DFT results

## monoclinic scandium vanadium carbide (Sc6V24C25) [Cm]
DFT (r2SCAN) results
calculated E_gap: 0.00 eV

## KCoMnTe2 [Cc]
DFT (r2SCAN) results
modulus of rigidity: 12 GPa
Young's modulus (Y): 32 GPa